* Al(Me-amd)I2 adsorbed on Al/Ni-terminated NiAl(110), Me-amd: N,N'-dimethylacetamidinate: detailed balance with unit sticking on r2SCAN+rVV10//rev-vdW-DF2 (remark: the same calculation in rev-vdW-DF2 missed its lab check on binding energies; some starts fell apart, so it may be short-lived) common logarithm of the desorption rate coefficient k_des in s⁻¹ at 200 °C 1.2, common logarithm of the desorption rate coefficient k_des in s⁻¹ at 300 °C 4.6, common logarithm of the desorption rate coefficient k_des in s⁻¹ at 400 °C 6.9
* NO adsorbed on TiN(100) exposing both N and Ti atoms: detailed balance with unit sticking on r2SCAN+rVV10//rev-vdW-DF2 (remark: the same calculation in rev-vdW-DF2 missed its lab check on binding energies) common logarithm of the desorption rate coefficient k_des in s⁻¹ at 200 °C -4.6, common logarithm of the desorption rate coefficient k_des in s⁻¹ at 300 °C -0.9, common logarithm of the desorption rate coefficient k_des in s⁻¹ at 400 °C 1.7
* HN(CH3)2 adsorbed on Si-terminated IrSi(011) (axes b < a < c): detailed balance with unit sticking on optB88-vdW//rev-vdW-DF2 (remark: the same calculation in rev-vdW-DF2 missed its lab check on binding energies) common logarithm of the desorption rate coefficient k_des in s⁻¹ at 200 °C 0.1, common logarithm of the desorption rate coefficient k_des in s⁻¹ at 300 °C 3.0, common logarithm of the desorption rate coefficient k_des in s⁻¹ at 400 °C 5.0
* Al(hfac)(CH3)2 adsorbed on Ru(0001), hfac: hexafluoroacetylacetonate: detailed balance with unit sticking on r2SCAN+rVV10//rev-vdW-DF2 (remark: the same calculation in rev-vdW-DF2 missed its lab check on binding energies; some starts fell apart, so it may be short-lived) common logarithm of the desorption rate coefficient k_des in s⁻¹ at 200 °C -16.4, common logarithm of the desorption rate coefficient k_des in s⁻¹ at 300 °C -9.8, common logarithm of the desorption rate coefficient k_des in s⁻¹ at 400 °C -5.3
* Cu(P(CH3)3)(acac) adsorbed on Al-terminated θ-CuAl2(001), acac: acetylacetonate: detailed balance with unit sticking on RPBE//rev-vdW-DF2 (remark: the same calculation in rev-vdW-DF2 missed its lab check on binding energies; a bond is so stretched that an adsorbate may be little more than its pieces) common logarithm of the desorption rate coefficient k_des in s⁻¹ at 200 °C 2.0, common logarithm of the desorption rate coefficient k_des in s⁻¹ at 300 °C 5.2, common logarithm of the desorption rate coefficient k_des in s⁻¹ at 400 °C 7.4
* Ni(PF3)4 adsorbed on Ni-terminated δ-Ni2Si(100) (axes b < a < c): detailed balance with unit sticking on optB88-vdW//rev-vdW-DF2 (remark: the same calculation in rev-vdW-DF2 missed its lab check on binding energies; some starts fell apart, so it may be short-lived) common logarithm of the desorption rate coefficient k_des in s⁻¹ at 200 °C 10.0, common logarithm of the desorption rate coefficient k_des in s⁻¹ at 300 °C 11.3, common logarithm of the desorption rate coefficient k_des in s⁻¹ at 400 °C 12.2
* atomic I adsorbed on Si/Ti-terminated Ti5Si3(0001): detailed balance with unit sticking on optB88-vdW//rev-vdW-DF2 (remark: the same calculation in rev-vdW-DF2 missed its lab check on binding energies; the program warned about an electronic state) common logarithm of the desorption rate coefficient k_des in s⁻¹ at 200 °C -28.4, common logarithm of the desorption rate coefficient k_des in s⁻¹ at 300 °C -20.9, common logarithm of the desorption rate coefficient k_des in s⁻¹ at 400 °C -15.7
* SiH3CH3 adsorbed on CoSi(100) exposing both Co and Si atoms: detailed balance with unit sticking on RPBE//rev-vdW-DF2 (remark: the same calculation in rev-vdW-DF2 missed its lab check on binding energies) common logarithm of the desorption rate coefficient k_des in s⁻¹ at 200 °C 11.3, common logarithm of the desorption rate coefficient k_des in s⁻¹ at 300 °C 12.2, common logarithm of the desorption rate coefficient k_des in s⁻¹ at 400 °C 12.7
* SiCl3N(CH3)2 adsorbed on the (131) surface of C54-phase TiSi2 with mixed Si/Ti termination (lattice parameters a < b < c): detailed balance with unit sticking on rev-vdW-DF2 (remark: this method missed its lab check on binding energies) common logarithm of the desorption rate coefficient k_des in s⁻¹ at 200 °C 6.5, common logarithm of the desorption rate coefficient k_des in s⁻¹ at 300 °C 8.6, common logarithm of the desorption rate coefficient k_des in s⁻¹ at 400 °C 10.0
* SiH2F2 adspecies on the Si-terminated (011) surface of PtSi (cell axes b < a < c): detailed balance with unit sticking on optB88-vdW//rev-vdW-DF2 (remark: the same calculation in rev-vdW-DF2 missed its lab check on binding energies) common logarithm of the desorption rate coefficient k_des in s⁻¹ at 200 °C 12.3, common logarithm of the desorption rate coefficient k_des in s⁻¹ at 300 °C 12.6, common logarithm of the desorption rate coefficient k_des in s⁻¹ at 400 °C 12.9
* ZnF2 adsorbed on Rh(111): detailed balance with unit sticking on rev-vdW-DF2 (remark: this method missed its lab check on binding energies; some starts fell apart, so it may be short-lived) common logarithm of the desorption rate coefficient k_des in s⁻¹ at 200 °C 1.3, common logarithm of the desorption rate coefficient k_des in s⁻¹ at 300 °C 3.6, common logarithm of the desorption rate coefficient k_des in s⁻¹ at 400 °C 5.1
* BH2Cl on Ni(111): detailed balance with unit sticking on rev-vdW-DF2 (remark: this method missed its lab check on binding energies) common logarithm of the desorption rate coefficient k_des in s⁻¹ at 200 °C -2.9, common logarithm of the desorption rate coefficient k_des in s⁻¹ at 300 °C 0.6, common logarithm of the desorption rate coefficient k_des in s⁻¹ at 400 °C 3.0
* SiBr2 adsorbed on Si-terminated ZrSi2(021) (axes c < a < b): detailed balance with unit sticking on RPBE//rev-vdW-DF2 (remark: the same calculation in rev-vdW-DF2 missed its lab check on binding energies; some starts fell apart, so it may be short-lived) common logarithm of the desorption rate coefficient k_des in s⁻¹ at 200 °C 0.3, common logarithm of the desorption rate coefficient k_des in s⁻¹ at 300 °C 3.2, common logarithm of the desorption rate coefficient k_des in s⁻¹ at 400 °C 5.2
* CF4 adsorbed on Mo(110): detailed balance with unit sticking on optB88-vdW//rev-vdW-DF2 (remark: the same calculation in rev-vdW-DF2 missed its lab check on binding energies) common logarithm of the desorption rate coefficient k_des in s⁻¹ at 200 °C 12.9, common logarithm of the desorption rate coefficient k_des in s⁻¹ at 300 °C 13.1, common logarithm of the desorption rate coefficient k_des in s⁻¹ at 400 °C 13.2
* adsorbed W(CO)6 on Si-terminated tetragonal WSi2(112): detailed balance with unit sticking on optB88-vdW//rev-vdW-DF2 (remark: the same calculation in rev-vdW-DF2 missed its lab check on binding energies) common logarithm of the desorption rate coefficient k_des in s⁻¹ at 200 °C 9.8, common logarithm of the desorption rate coefficient k_des in s⁻¹ at 300 °C 11.3, common logarithm of the desorption rate coefficient k_des in s⁻¹ at 400 °C 12.3
* NH3 on W(110): detailed balance with unit sticking on optB88-vdW//rev-vdW-DF2 (remark: the same calculation in rev-vdW-DF2 missed its lab check on binding energies) common logarithm of the desorption rate coefficient k_des in s⁻¹ at 200 °C 3.6, common logarithm of the desorption rate coefficient k_des in s⁻¹ at 300 °C 5.6, common logarithm of the desorption rate coefficient k_des in s⁻¹ at 400 °C 7.0
* cyclo-C(CHCH3)CHCHCHCH adsorption structure on Ir(111): detailed balance with unit sticking on RPBE//rev-vdW-DF2 (remark: the same calculation in rev-vdW-DF2 missed its lab check on binding energies) common logarithm of the desorption rate coefficient k_des in s⁻¹ at 200 °C 2.4, common logarithm of the desorption rate coefficient k_des in s⁻¹ at 300 °C 5.4, common logarithm of the desorption rate coefficient k_des in s⁻¹ at 400 °C 7.5
* adsorbed C2H6 on Si-terminated CoSi2(111): detailed balance with unit sticking on r2SCAN+rVV10//rev-vdW-DF2 (remark: the same calculation in rev-vdW-DF2 missed its lab check on binding energies) common logarithm of the desorption rate coefficient k_des in s⁻¹ at 200 °C 12.0, common logarithm of the desorption rate coefficient k_des in s⁻¹ at 300 °C 12.2, common logarithm of the desorption rate coefficient k_des in s⁻¹ at 400 °C 12.3
* CHCCHO on Cu(111): detailed balance with unit sticking on r2SCAN+rVV10//rev-vdW-DF2 (remark: the same calculation in rev-vdW-DF2 missed its lab check on binding energies) common logarithm of the desorption rate coefficient k_des in s⁻¹ at 200 °C -5.9, common logarithm of the desorption rate coefficient k_des in s⁻¹ at 300 °C -1.7, common logarithm of the desorption rate coefficient k_des in s⁻¹ at 400 °C 1.2
* Al(N(CH3)2)Br2 adsorbed on Al-terminated γ-TiAl(110): detailed balance with unit sticking on optB88-vdW//rev-vdW-DF2 (remark: the same calculation in rev-vdW-DF2 missed its lab check on binding energies) common logarithm of the desorption rate coefficient k_des in s⁻¹ at 200 °C -7.8, common logarithm of the desorption rate coefficient k_des in s⁻¹ at 300 °C -3.3, common logarithm of the desorption rate coefficient k_des in s⁻¹ at 400 °C -0.1
* NiCl2 adsorbed on NiSi(111) exposing both Ni and Si atoms: detailed balance with unit sticking on r2SCAN+rVV10//rev-vdW-DF2 (remark: the same calculation in rev-vdW-DF2 missed its lab check on binding energies) common logarithm of the desorption rate coefficient k_des in s⁻¹ at 200 °C -25.4, common logarithm of the desorption rate coefficient k_des in s⁻¹ at 300 °C -18.0, common logarithm of the desorption rate coefficient k_des in s⁻¹ at 400 °C -12.8
* CH3CCH adsorbed on Al-terminated Al3Ti(110): detailed balance with unit sticking on r2SCAN+rVV10//rev-vdW-DF2 (remark: the same calculation in rev-vdW-DF2 missed its lab check on binding energies) common logarithm of the desorption rate coefficient k_des in s⁻¹ at 200 °C -5.0, common logarithm of the desorption rate coefficient k_des in s⁻¹ at 300 °C -1.1, common logarithm of the desorption rate coefficient k_des in s⁻¹ at 400 °C 1.6
* CH3F adsorbed on CsCl-type RuSi(110) with Ru/Si termination: detailed balance with unit sticking on rev-vdW-DF2 (remark: this method missed its lab check on binding energies) common logarithm of the desorption rate coefficient k_des in s⁻¹ at 200 °C 12.5, common logarithm of the desorption rate coefficient k_des in s⁻¹ at 300 °C 12.7, common logarithm of the desorption rate coefficient k_des in s⁻¹ at 400 °C 12.8
* adsorbed SiCl3CH2CHCH2 on Si-terminated NiSi2(111): detailed balance with unit sticking on optB88-vdW//rev-vdW-DF2 (remark: the same calculation in rev-vdW-DF2 missed its lab check on binding energies) common logarithm of the desorption rate coefficient k_des in s⁻¹ at 200 °C 6.4, common logarithm of the desorption rate coefficient k_des in s⁻¹ at 300 °C 8.6, common logarithm of the desorption rate coefficient k_des in s⁻¹ at 400 °C 10.1